{"formula": "CrTi4C5", "sg": "R-3m", "xc": "DFT-r2SCAN", "energy of formation [eV per atom]": -0.76}
{"formula": "ZnMg6CuO8", "sg": "P4/mmm", "xc": "r2SCAN+U", "energy of formation [eV per atom]": -2.57}
{"formula": "GaTa3", "sg": "I-4", "xc": "DFT-r2SCAN", "energy of formation [eV per atom]": -0.18}
{"formula": "Tl4Pd2SrBa", "sg": "Amm2", "xc": "DFT-r2SCAN", "energy of formation [eV per atom]": -0.50}
{"formula": "PdNiLa", "sg": "P-6m2", "xc": "DFT-r2SCAN", "energy of formation [eV per atom]": -0.51}
{"formula": "Pd8VTa2", "sg": "C2/m", "xc": "DFT-r2SCAN", "energy of formation [eV per atom]": -0.35}
{"formula": "K4FrI5", "sg": "Immm", "xc": "r2SCAN+rVV10", "energy of formation [eV per atom]": -1.67}
{"formula": "PdRhSrGe2", "sg": "I-4m2", "xc": "DFT-r2SCAN", "energy of formation [eV per atom]": -0.75}
{"formula": "Sn3Rh6SrSi", "sg": "P-6m2", "xc": "DFT-r2SCAN", "energy of formation [eV per atom]": -0.64}
{"formula": "Co2AlSi", "sg": "P4/mmm", "xc": "DFT-r2SCAN", "energy of formation [eV per atom]": -0.51}
{"formula": "VCs2PoSe2", "sg": "C2/m", "xc": "r2SCAN+rVV10", "energy of formation [eV per atom]": -1.09}
{"formula": "V4GaSnN2", "sg": "P-6m2", "xc": "DFT-r2SCAN", "energy of formation [eV per atom]": -0.76}